DFT results

Crystal; Symmetry; Case; Functional; Energy of substitution [eV]
Ta2Co; I4/mcm; Na substituting for Ta, 1 in 16; DFT-PBEsol; 3.85